First-principles data

Task: estimate the HSE06 result for CoRh (space group Pnma) (on the lattice of CoNi) (remark: doubtful: it relaxed to a cell whose proportions differ from the given one's by over 8%).
Answer: net spin moment 1.56 μB/atom

Q: What does EAM (force field) give for Ti4PtAl5 (space group P4/mmm) (remark: doubtful: it relaxed to a cell whose proportions differ from the given one's by over 8%)?
A: The min. optical phonon freq. at Γ (imag. as negative) is 35.26 1/cm.

Q: What does r²SCAN give for tetragonal Al2CoMn (space group P4/mmm) (using the MnCoZn2 cell parameters)?
A: The density of states N(E) averaged over approximately EF ± 0.2 eV is 0.639 states/eV per atom, the average vF is 4.220 10⁵ m/s, the spin polarization P close to the Fermi level is -53.38 % and the maximum local spin moment is 3.212 Bohr magnetons.

Task: estimate the r²SCAN result for tetragonal PtRh2V3 (space group P4/mmm).
Answer: cell length a 2.704 Å, lattice constant c 11.16 Å, ρ 11.26 g/cm3 and mean nearest-neighbor separation 2.651 Å

Q: What does HSE06 give for hexagonal InS2Sc (space group P63/mmc) (biaxially strained by -0.5% in the (10-10) plane)?
A: The calculated electronic band gap is 0.90 eV.

Q: What does PBEsol give for tetragonal Pd2PtTl (space group P4/mmm)?
A: The mean atomic volume is 16.2 Å^3/atom.

Task: estimate the HSE06 result for TiNbN2 (space group P4/mmm) (-1.6% biaxial strain in the (001) plane).
Answer: calculated electronic band gap 0.00 eV

Q: What does LDA give for wurtzite HgTe (using the CdTe cell parameters)?
A: The min. optical phonon freq. at Γ (imag. as negative) is 13.94 1/cm.